Formula & Space group & System & Functional & Result \\
\hline
PbRuBa$_2$O$_6$ & P4/mmm, No. 123 & uniaxially strained by +1.2% along [100] & PBEsol & mean atomic volume 14.7 A^3/atom \\
NiCo$_5$Nb$_2$Ti$_2$ & P4/mmm, No. 123 & uniaxially strained by -1.5% along [110] & PBE & mean atomic volume 13.2 A^3/atom \\
SnGe$_2$N$_4$ & Imma, No. 74 & biaxial ε$_∥$ = -0.75%, (001) plane & LDA & direction-averaged hole mass m$_h$ (harmonic mean) 0.749 m₀ \\
moly disulfide (MoS$_2$) & - & free-standing 2D crystal & PBE & lattice parameter a 3.182 Å; cell length b 5.723 Å; nearest-neighbor distance averaged over all atoms 2.418 Å; thickness between the outermost atoms 3.463 Å \\